CaMnCr2O6 [Amm2] by DFT-PBEsol -> mean atomic volume 12 Å³ per atom
CsRbTe [Pnma] by DFT-r2SCAN -> mass per unit volume 3.78 g/cm³, decomposition energy (negative if stable) 33 meV per atom, cohesive energy (E_coh) 2.42 eV/atom
FeVF6 [P2/c] by r2SCAN+rVV10 -> formation energy -3.0 eV/atom
BaCrSeS [P21/m] by DFT-PBE -> mean atomic volume 27 Å³ per atom
3R β-CuSCN [R3m] by DFT-r2SCAN -> mass per unit volume 2.98 g/cm³, decomposition energy (negative if stable) 286 meV per atom, cohesive energy (E_coh) 4.68 eV/atom [experimental value: CuSCN (phase not stated): density 2.85 g/cm³ (described as amorphous powder)]
Li4Ti3O8 [C2] by DFT-r2SCAN -> mass per unit volume 3.48 g/cm³, decomposition energy (negative if stable) 14 meV per atom, cohesive energy (E_coh) 5.82 eV/atom
NdSF [P4/nmm] by DFT-PBE -> bulk modulus 98 GPa
BaBiSe2F [P4/nmm] by G0W0 from HSE06 -> smallest direct quasiparticle gap from G0W0 on top of HSE06 1.33 eV, G0W0 offset of the lowest direct gap above the band gap (HSE06 starting point) 0.00 eV
TiWB3 [Cmcm] by DFT-PBE -> total magnetic moment per atom 0.0 μB per atom
ReBeP [I4mm] by DFT-HSE06 -> calculated band gap 0.0 eV
HfH [P63/mmc] by DFT-r2SCAN -> formation energy -0.2 eV/atom
Co4Fe5Ga3O16 [Pm] by r2SCAN+U -> formation energy -1.7 eV/atom
BaZnTl [P63/mmc] by DFT-r2SCAN -> elastic shear modulus 18 GPa, modulus of elasticity in tension 46 GPa
Rb2CuTaS4 [Fddd] by HSEsol -> formation energy -1.2 eV/atom
CrSbS3 [Pnma] by DFT-r2SCAN -> elastic shear modulus 29 GPa, modulus of elasticity in tension 69 GPa
NaCoFeO3 [Cc], ion: Na, by: vacancy by the learned potential PET-OMat (on structures that it relaxed and DFT didn't) -> activation energy for Na vacancy hopping (machine-learned force field) 0.51 eV, ML-potential V_Na diffusion barrier E_mig for transport in all three directions 3.11 eV